First-principles data

## clean (110) surface of tantalum, C atom (bonded to 3 H and N; one of 6 alike) of intact adsorbed HfCp(NMe2)3, adsorbed at a surface density of 0.81 × 10¹⁴ per cm²
PBEsol ΔSCF on r2SCAN+rVV10 geometries results
remark: not checked against measurements; partly dissociated, with a bond stretched by over 18%
ΔBE(C 1s) vs. C bonded to 3 H and N in HfCp(NMe2)3(g) (adsorbate-free surface work function added): -0.20 eV

## trimethylsilylated α-cristobalite SiO2(101) (2.4 OSiMe3/nm², 2.4 OH/nm²), N atom (in a molecule with no bond to the surface; bonded to 2 C; accepting an H bond from O) of intact adsorbed imidazole, adsorbed at a surface density of 0.61 × 10¹⁴ per cm²
r2SCAN ΔSCF on r2SCAN+rVV10 geometries results
remark: its lab check passed, but had no case like this; one of several forms of this termination
BE(N 1s) relative to E_vac of the surface prior to adsorption (single-line experimental calibration): 403.92 eV

## amorphous ZrF4, reaction Zr(NMe2)2* + F* + Ga(NMe2)3(g) → Zr(NMe2)3* + GaF(NMe2)2(g) at a top Zr atom (originally bonded to 6 F), 1.39 nm² slab cell
HSE06-D3(BJ)//r2SCAN+rVV10 results
remark: not checked against measurements; a state may be metastable; one site of one small amorphous model
reaction energy ΔE for taking up the ligand: 0.48 eV

## β-Si3N4(10-10) with 4.5 NH2 and 4.5 NH per nm², band of the N-H stretch of hydrogen-bonded NH bonded to two Si (one mode per cell) at the reacting site after the step N-H* + SiMe3(NMe2) → N-SiMe3* + HNMe2, 1.3 nm² cell
r2SCAN+rVV10 results
remark: such values missed their lab check in r2SCAN+rVV10; the product may have lower forms; rough for a hydrogen-bonded group
ν_anh (Morse estimate): 3180 cm-1

## 3C-gallium(III) phosphide, substitutional antimony on the gallium site (Sb_{Ga}), charge 0, atom: P with 3 Ga at 2.39 Å and 1 Sb at 2.61 Å, 2.6 Å from the defect
r2SCAN ΔSCF results
remark: such values missed their lab check, which had only other elements; one k-point can split like atoms by about 0.3 eV
P 2p XPS chemical shift relative to the defect-free host: 0.33 eV
initial-state contribution to the P 2p core-level shift relative to the perfect crystal: 0.48 eV
screening contribution to the P 2p binding-energy shift with respect to the pristine crystal: -0.15 eV

## TiSi in Pnma, Ir on Si's site
RPBE on r2SCAN geometries results
remark: not checked against measurements
defect formation energy of dissolved Ir, chemical potentials fixed by bulk Ir and bulk Si: 0.66 eV

## one substitutional H at a first-layer Si site on Ru/Si-terminated RuSi(110) with the CsCl structure, H at the vacancy edge, cost of creating the vacancy included
BEEF-vdW on rescaled rev-vdW-DF2 geometries results
remark: the same calculation in rev-vdW-DF2 missed its lab check on pure metals
E_f(H_Si) with μ_H = ½ E(H2, g) and μ_Si from bulk Si: 1.61 eV
solute segregation energy (zero at the corresponding site 4.2 Å deep, negative where this site is more stable): -0.31 eV

## otherwise H-passivated Ge(110) surface, reaction AsH2* + H* → AsH* + H2(g) (elimination from an adsorbed fragment; the group's H leaves with the other site's H) at two bonded surface atoms (Ge-AsH2 and Ge-H), in-plane supercell area 1.36 nm²
r2SCAN+rVV10 results
remark: not checked against measurements; the path's product lies well above the lowest
reaction energy with products at infinite separation: 1.68 eV
ΔEr to the adsorbed product state, prior to desorption: 1.64 eV
E_des of the gaseous product: 0.04 eV

## amorphous InGaZnO_x (In/Ga/Zn molar ratio 10/1/1), In atom (bonded to 5 O; 2.97 Å from the defect) at an O vacancy (charge +2; the missing O was bonded to 4 In; nearest metals In at 2.1 Å, In at 2.2 Å, In at 2.5 Å, In at 2.7 Å and In at 3.0 Å)
LAK on r2SCAN geometries results
remark: such values missed their lab check, which had only other elements; a learned potential made the glass; includes a lasting rearrangement of the glass
¹¹⁵In nuclear quadrupole coupling constant (C_Q): 256 MHz

## amorphous InGaZnO_x (In/Ga/Zn molar ratio 2/3/1), Ga atom (bonded to 4 O; to 5 O without the defect; 3.93 Å from the defect) at interstitial H (charge -1; as H on metal; nearest metals In at 1.8 Å, Zn at 1.9 Å, Ga at 2.3 Å, In at 2.6 Å and In at 3.5 Å)
r2SCAN meta-GGA results
remark: not checked against measurements; a learned potential made the glass; usually not the lowest form at this charge; includes a lasting rearrangement of the glass; without the cell's charged background, about 0.2 eV higher per unit of positive charge; with the core hole its sign may differ
initial-state Ga 1s core-level shift (CLS) from the mean Ga binding energy in the defect-free film: 0.12 eV
initial-state Ga 1s core-level shift (CLS) from the same atom's binding energy in the pristine structure: 0.01 eV

## hydrogenated amorphous silicon, with 10% H (modelled as H12Si108), reaction Si-Si + CH3OH → Si-OCH3 + H-Si of one molecule with one Si-Si bond, at one 2.29 Å bond picked as typical, with the attacked Si bonded to 2 H and 2 Si, and the leaving Si to 4 Si at angles of 101°, 103° and 132° to the bond
r2SCAN on r2SCAN+rVV10 geometries results
remark: the same calculation in r2SCAN+rVV10 missed its lab check on reaction energies; a learned potential made the glass; other bonds change too; some cells of the glass have a lower form; the attacked bond doesn't fully break
ΔE_rxn (vs. free molecule + empty glass, negative = favourable): 2.17 eV

## a Ga dangling bond (backed by three N) with added NH2 near the interface of Al2O3 on Al0.25Ga0.75N(0001), 0.8 Å into the Al0.25Ga0.75N from interface 1, the Ga face, (0001), of Al0.25Ga0.75N against Al2O3
HSE06 hybrid DFT results
remark: one site in one model; its depth differs with its charge
M_tot (spin) for charge state +1: 1 μ_B
largest Hirshfeld atomic magnetic moment, on N, in charge state +1: 0.66 μ_B

## V_O near the interface of an amorphous Al2O3 layer on bixbyite In2O3(001), 0.1 Å into the bixbyite In2O3 from interface 2, at a site bonded to 1 Al + 2 In, Fermi level at the VBM of bixbyite In2O3, against O2 molecules
r2SCAN meta-GGA results
remark: one site in one model; not checked against measurements
formation energy of the +2 charge state: 0.38 eV
formation energy of the +1 charge state: 2.58 eV
formation energy of the 0 charge state: 4.52 eV

## amorphous Ga-Zn oxide (Ga:Zn = 1:1), Ga atom (bonded to 4 O; 3.34 Å from the defect) at an O vacancy (charge +2; the missing O was bonded to 2 Ga and 1 Zn; nearest metals Ga at 2.7 Å, Ga at 3.2 Å, Ga at 3.3 Å, Zn at 3.4 Å and Ga at 3.5 Å)
r2SCAN meta-GGA results
remark: not checked against measurements; a learned potential made the glass; includes a lasting rearrangement of the glass; without the cell's charged background, about 0.2 eV higher per unit of positive charge; with the core hole its sign may differ
initial-state Ga 1s core-level shift (CLS) from the mean Ga binding energy in the defect-free film: 0.42 eV
initial-state Ga 1s core-level shift (CLS) from the same atom's binding energy in the pristine structure: 0.05 eV

## c-silicon, platinum–sodium defect pair (Pt_{Si}–Na_{i}), charge 0, spin 1/2, about C1 symmetry, nucleus: Si with 3 Si at 2.28 to 2.50 Å, 1 Pt at 2.37 Å and 1 Na at 2.56 Å, 2.37 Å from the atom with the most spin
DD-PBE0 on HSE06 geometries results
remark: the ground state is unsure
atomic spin population (Voronoi partitioning): 0.052 electrons

## amorphous InGaZnO_x (In/Ga/Zn molar ratio 3/2/1), O atom (bonded to 1 In and 2 Ga; 2.69 Å from the defect) at interstitial H (charge -1; as a hydroxyl; nearest metals Ga at 2.4 Å, Ga at 2.5 Å, Zn at 2.5 Å, In at 2.7 Å and In at 2.7 Å)
LAK on r2SCAN geometries results
remark: such values missed their lab check; a learned potential made the glass; it may ionize in a larger cell; metals trap two of the electrons, and in HSE06 such forms are almost never as stable as charge +1
NQCC C_Q for ¹⁷O: 5.53 MHz

## gaseous Hf(GeH3)(NMe2)3, name: tris(dimethylamido)(germyl)hafnium
ωB97M-V//ωB97X-D3(BJ) results
E(cation//cation) − E(cation//neutral): -0.68 eV

## Ge-Ge bond breaking by HF in aqueous germanium etching (cluster model GeH2(GeH3)-GeH3), 6 additional explicit water molecules, 1 M etchant, direct pathway without adduct formation
ωB97M-V/SMD//B3LYP-D4 results
remark: this method missed its lab check
ΔG of the reactant complex vs. separated reactants (25 °C): 21.9 kJ mol⁻¹
Gibbs energy of the transition state relative to the separated reactants (Ge-F forming, Ge-Ge breaking and H transfer, 25 °C): 154.5 kJ mol⁻¹
Gibbs free energy of the product complex relative to the separated reactants at 25 °C: 36.9 kJ mol⁻¹

## interface between SiO2 and Si(001), Si dangling bond (backed by three Si, a centre of the Pb family) near the interface, 0.9 Å into the Si from interface 1, total charge 0, reaction: Si-H + H2O → Si-OH + H2
r2SCAN+rVV10 + transition-state theory with a kT/h prefactor results
remark: one path at one site in one model; not checked against measurements
log10 of the ZPE-corrected reverse rate constant in s⁻¹ at 125 °C: -12.4
log10 of the ZPE-corrected reverse rate constant in s⁻¹ at 400 °C: -1.8

## TiO2 (anatase, 16 f.u.) with Ti partially replaced by 1 In and 1 V, most stable arrangement identified, P1 cell fully relaxed at 0 GPa, ideal anatase axis convention with a ≤ b
DFT-LDA results
remark: the same calculation in r2SCAN+rVV10 missed its lab check; the cell is polar, so this may be a frozen ferroelectric's response
soft TO mode frequency for E ∥ a: 86 cm-1
soft phonon frequency for polarization along b: 253 cm-1
polar soft-mode frequency ωSM along c: 332 cm-1
fractional soft-mode contribution to ε_ion along a: 0.18
Δε_soft/ε_ion along b: 0.27
c-axis soft-mode contribution normalized to the c-axis ionic dielectric constant: 0.16

## amorphous In-Ga-Zn oxide (In:Ga:Zn = 1:1:4), O atom (of a hydroxyl; neighbours Zn at 1.99 Å (which has 4 O), Ga at 2.01 Å (4 O), Zn at 2.25 Å (4 O); H at 0.992 Å; 0.99 Å from the defect) at interstitial H (charge +1; as a hydroxyl; nearest metals Zn at 2.4 Å, Ga at 2.4 Å, Zn at 2.6 Å, In at 2.7 Å and Ga at 3.3 Å)
LAK ΔSCF on r2SCAN geometries results
remark: a learned potential made the glass; includes a lasting rearrangement of the glass; without the cell's charged background, about 0.2 eV higher per unit of positive charge
O 1s core-level shift (CLS) from the mean O binding energy in the pristine film: 1.73 eV

## C-type yttria, oxygen interstitial (O_{i}), spin state with total moment 0 μB for defect charge +2 and 1 μB for defect charge +1
DD-r2SCAN results
remark: one vibration describes it poorly; such values missed their lab check
effective phonon frequency ħΩ for charge state +2 in the +2/+1 configuration coordinate diagram: 62 meV
Huang–Rhys factor S for relaxation in charge state +1 from the geometry of charge state +2: 95
effective phonon frequency ħΩ for charge state +1 in the +2/+1 configuration coordinate diagram: 48 meV

## tetragonal SrTiO3 in I4/mcm, Na on Sr's site next to Sc on Ti's site, charge -1, spin 1/2, about C1 symmetry, nucleus: O with 2 Ti at 2.05 to 2.07 Å, 1 Na at 2.74 Å and 2 Sr at 2.74 to 2.81 Å, with the most spin
r2SCAN on HSE06 geometries results
remark: this charge is never the stable one; some of the distortion may be the host's own
electric quadrupole interaction constant eQV_zz/h of O-17: -9.65 MHz
atomic spin population (Voronoi partitioning): 0.588 electrons

## hydrolytic cleavage of the indium–arsenic bond of the InAs model compound In(OH)2(H2O)-AsH2 by H3O⁺ in aqueous acid, extra explicit H2O: 6, etchant: 1 mol/L, reaction type: hydrolysis
LC-ωPBE-D3(BJ)/SMD//B3LYP-D4 results
remark: this method missed its lab check; the vibrations don't confirm a saddle; includes the metal's uptake of water; the metal may hold too few waters
ΔG(isolated reactants → transition state 2) for cleavage of the In–As bond at 25 °C: 3.9 kJ mol⁻¹

## InP(100)-(2 × 2) P-dimer surface, each dimer holding one H, etch step *PH + HCl(g) → Cl (on 2 In) + *PH-H (HCl splitting its H-Cl bond), 1.39 nm² slab cell
r2SCAN+rVV10 results
remark: not checked against measurements
forward activation barrier starting from the adsorbed reactant: 0.62 eV
saddle-point energy relative to the separated reactants: 0.22 eV
Eb,rev: 1.27 eV

## AbC AbC-stacked ZrSSe/ZrS2 heterobilayer with ZrSSe on top, ordered Se-Zr-S from the bottom, stacking written from the bottom layer up, anion sites capitalized, lattice mismatch fully accommodated by strain
rev-vdW-DF2 results
remark: not checked against measurements
Ev vs. top-surface vacuum level: -5.953 eV
CB edge position vs. top vacuum level: -5.461 eV

## *NHN → *N2 + *H over Ir(100)
RPBE//rev-vdW-DF2 results
ETS − EIS, with the adsorbed reactant as initial state: 0.98 eV

## H2O(ads) → OH(ads) + H(ads) on Mo(110) at an I precoverage of 6.2 nm⁻², slab cell with a surface area of 1.12 nm²
harmonic transition-state theory on r2SCAN+rVV10//rev-vdW-DF2 results
remark: the same calculation in rev-vdW-DF2 missed its lab check on clean surfaces' barriers
lg(k_fwd/s⁻¹) at 200 °C: 7.4
lg(k_fwd/s⁻¹) at 300 °C: 8.3
lg(k_fwd/s⁻¹) at 400 °C: 8.9
log10(k_rev/s⁻¹) at 300 °C, per site at unit coverages: -2.5

## gaseous Mn(CF3)(CO)4, name: tetracarbonyl(trifluoromethyl)manganese
G0W0@ωB97X-D3(BJ)//ωB97X-D3(BJ) results
remark: not checked against measurements
binding energy of occupied level 19, counted from the highest, with levels of like energy grouped: 35.5 eV
binding energy of occupied level 20, counted from the highest, with levels of like energy grouped: 37.2 eV
binding energy of occupied level 21, counted from the highest, with levels of like energy grouped: 39.5 eV

## dititanium nitride in P4_2/mnm, No. 136, vacancy-assisted gallium migration, Ti-site species + V_Ti pair, chemical-potential range cut off by elemental precipitation or spontaneous vacancies, stability against other compounds not imposed
r2SCAN meta-GGA results
remark: this method missed its lab check; diffusion in real samples may be far faster
activation energy of diffusion with equilibrium vacancies, Ti-rich: 5.76 eV
activation energy of diffusion with equilibrium vacancies, N-rich: 3.56 eV

## polar orthorhombic (Pca21) Hf0.5Zr0.5O2 with La on 9.38% of the cation sites and V on 9.38% of the cation sites, stress-free, one quasi-random Hf13Zr13La3V3O64 cell
DFT (PBEsol) results
remark: not checked against measurements; the polar phase is strongly distorted; uncertain, as one strain is very soft
VRH bulk modulus: 116 GPa
shear modulus G (VRH): 50 GPa

## 2H-aluminum nitride, gallium–hafnium defect pair (Ga_{Al}–Hf_{Al}), charge -1, atom: Ga with 3 N at 2.02 to 2.07 Å, part of the defect
PBEsol ΔSCF on r2SCAN geometries results
remark: such values missed their lab check, which had only other elements
Ga 2p core-level binding energy shift relative to substitutional Ga on the Al site in charge state 0: -1.34 eV